Calculated properties

Within HSE06 (partly with r2SCAN force constants) + T-matrix and Boltzmann transport, a substitutional Au impurity at the Ga site (Au_Ga) in zinc-blende gallium arsenide (F4̄3m) (1×10^20 uncharged defects per cm³, each with 2 unpaired electrons) (remark: the same calculation in r2SCAN missed its lab check; leaves out scattering by the defect's spin or reorientation; rough, as its electronic state depends on the k-points) is found to have a κL reduction at 300 K of 63 % and an additional thermal resistivity at 300 K of 38 m K/kW.